{"formula": "B on Si's site with added H near the interface of nitrided SiO2 on the polar faces of 4H-SiC", "case": "3.7 Å into the 4H-SiC from interface 1, the Si face, (0001), of 4H-SiC against nitrided SiO2", "xc": "HISS", "remark": "one site in one model; one charge is only metastable; the same calculation in HSE06 missed its lab check", "(0/-1) charge transition level above the VBM of 4H-SiC [eV]": 4.08}